DFT results

| Compound | Case | Functional | Remark | Energy change on moving the atom from the seventh atomic layer to the outermost layer, negative if favourable [eV] | Segregation energy from the seventh atomic layer to the third atomic layer (a fourfold site) (negative if favourable) [eV] | Segregation energy from the seventh atomic layer to the third atomic layer (a threefold site next to one anion) (negative if favourable) [eV] | Segregation energy from the seventh atomic layer to the fifth atomic layer, negative if favourable [eV] |
|---|---|---|---|---|---|---|---|
| clean β2(2×4)-reconstructed InAs(001) | neutral C atom on As's site, 2.96 nm² cell | rev-vdW-DF2//r²SCAN+rVV10 | r2SCAN+rVV10 missed its lab check; a carrier lies partly on the slab's underside; may include the trapping of the dopant's carrier | 0.15 | -0.09 | 0.13 | 0.01 |